| Formula | Space group | Method | Result |
|---|---|---|---|
| monoclinic AlGa3Zr3 | C2/m | r2SCAN | mean Bader charge on zirconium atoms 1.30 e; mean Bader charge on gallium atoms -1.52 e; mean Bader charge on aluminum atoms 0.65 e |
| HoNiGe3 | Cmmm | r2SCAN | mean Bader charge on holmium atoms 1.60 e; mean Bader charge on nickel atoms -0.55 e; mean Bader charge on germanium atoms -0.35 e |